Formula & Symmetry & System & Functional & Remark & Result \\
\hline
monoclinic In$_{2}$N$_{7}$Sc$_{4}$Y & #8 & ε_[010] = +2.4%, uniaxial & DFT (PBEsol) & - & m$_{h}$* (harmonic average over directions) 0.453 m₀; strain-induced change in total energy 6.738 meV atom⁻¹; uniaxial stress (tension positive) 7.469 GPa \\
orthorhombic potassium sulphide (K$_{2}$S) & #62 & lattice parameters set to Rb$_{2}$S values & mBJ & doubtful & m$_{h}$* (harmonic average over directions) 4.956 m₀ \\
rhombohedral F$_{4}$LaRb & #166 & +1.6% biaxial strain parallel to (0001), zero out-of-plane strain & DFT (LDA) & doubtful & m$_{h}$* (harmonic average over directions) 4.052 m₀ \\
monoclinic ordered Ga$_{0.8}$Al$_{0.2}$As & #8 & ε_[010] = +1%, uniaxial & DFT (PBE) & - & m$_{h}$* (harmonic average over directions) 0.069 m₀; strain-induced change in total energy 0.775 meV atom⁻¹; uniaxial stress (tension positive) 1.034 GPa \\
LiAsZr2O6 & P4/mmm & - & DFT (PBE) & doubtful & m$_{h}$* (harmonic average over directions) 1.841 m₀ \\
Sc3InN4 & Cmmm & - & DFT (PBE) & - & m$_{h}$* (harmonic average over directions) 0.432 m₀ \\
tetragonal ordered In$_{0.5}$Al$_{0.5}$Sb & #115 & ε_[001] = +2.4%, uniaxial & DFT (PBEsol) & - & m$_{h}$* (harmonic average over directions) 0.075 m₀; strain-induced change in total energy 2.368 meV atom⁻¹; uniaxial stress (tension positive) 1.121 GPa \\
monoclinic Cl$_{2}$Se$_{3}$ & #14 & uniaxial strain ∥ [100]: +2.4%, transverse dimensions constant & PBE+D3(BJ) & doubtful & m$_{h}$* (harmonic average over directions) 1.237 m₀ \\
fluorite-type barium chloride & - & ε_[001] = +1.5%, uniaxial & DFT (PBE) & - & m$_{h}$* (harmonic average over directions) 1.255 m₀; strain-induced change in total energy 0.886 meV atom⁻¹; uniaxial stress (tension positive) 0.615 GPa \\
MgZnO2 & Pmn21 & +3% uniaxial strain along [010] & mBJ & doubtful & m$_{h}$* (harmonic average over directions) 1.348 m₀ \\
calcite lutetium borate & - & under biaxial strain of -1% in the (0001) plane & PBE+D3(BJ) & - & m$_{h}$* (harmonic average over directions) 1.311 m₀; strain-induced change in total energy 2.142 meV atom⁻¹; half-trace of the in-plane stress tensor (compression negative) -2.815 GPa \\
tetragonal Ca$_{2}$CuGaSe$_{4}$ & #121 & - & DFT (r2SCAN) & - & m$_{h}$* (harmonic average over directions) 3.562 m₀ \\
MgSe & P63mc & - & DFT (PBE) & - & m$_{h}$* (harmonic average over directions) 0.561 m₀ \\
orthorhombic InN$_{3}$Sc$_{2}$ & #63 & - & DFT (PBEsol) & - & m$_{h}$* (harmonic average over directions) 0.432 m₀ \\
orthorhombic In$_{2}$N$_{5}$Sc$_{2}$Y & #44 & under biaxial strain of -1% in the (001) plane & DFT (LDA) & - & m$_{h}$* (harmonic average over directions) 0.360 m₀; strain-induced change in total energy 3.183 meV atom⁻¹; half-trace of the in-plane stress tensor (compression negative) -4.281 GPa \\
rhombohedral ordered In$_{0.2}$Ga$_{0.4}$Al$_{0.4}$N & #160 & under biaxial strain of -1.6% in the (11$\bar{2}$0) plane & DFT (r2SCAN) & - & m$_{h}$* (harmonic average over directions) 0.705 m₀; strain-induced change in total energy 7.838 meV atom⁻¹; half-trace of the in-plane stress tensor (compression negative) -6.558 GPa \\
monoclinic ordered Sc$_{0.5}$In$_{0.375}$Ga$_{0.125}$N & #6 & - & DFT (r2SCAN) & - & m$_{h}$* (harmonic average over directions) 0.548 m₀ \\
orthorhombic BaO$_{9}$Sr$_{2}$Zr$_{3}$ & #65 & - & DFT (PBE) & doubtful & m$_{h}$* (harmonic average over directions) 1.270 m₀ \\
trigonal Ba$_{2}$GeTe$_{3}$ & #164 & - & DFT (PBE) & - & m$_{h}$* (harmonic average over directions) 1.891 m₀ \\
trigonal S$_{2}$SeZn$_{3}$ & #156 & +4.5% biaxial strain parallel to (0001), zero out-of-plane strain & optB88-vdW & - & m$_{h}$* (harmonic average over directions) 0.364 m₀; strain-induced change in total energy 38.15 meV atom⁻¹; half-trace of the in-plane stress tensor (compression negative) 5.836 GPa \\
Ga3Al5As8 & P3m1 & -2.4% biaxial strain in the (11-20) plane & DFT (r2SCAN) & - & m$_{h}$* (harmonic average over directions) 0.271 m₀; strain-induced change in total energy 13.45 meV atom⁻¹; half-trace of the in-plane stress tensor (compression negative) -3.938 GPa \\
SSeSn & - & two-dimensional crystal, under an in-plane biaxial strain of +3% & PBEsol+SOC & - & m$_{h}$* (harmonic average over directions) 0.369 m₀ \\
BaCaSn2O6 & P4/mmm & - & DFT (PBE) & doubtful & m$_{h}$* (harmonic average over directions) 1.066 m₀ \\
gamma-trilithium phosphate & - & - & mBJ & doubtful & m$_{h}$* (harmonic average over directions) 5.309 m₀ \\